DFT results

Ti3VC2P2 [#156], Nb(V), 1 in 4
functional: r²SCAN
density of states within about 0.4 eV of the Fermi energy: 0.425 states/eV per atom